Calculated properties

Kr (space group P6_3/mmc, no. 194) by vdW-DF3-opt1 → E − E_fcc -0.06 meV atom⁻¹
Xe (space group Im-3m, no. 229) by DFT-PBEsol (remark: doubtful: it includes the strain energy of another functional's geometry) → E − E_fcc 2.45 meV atom⁻¹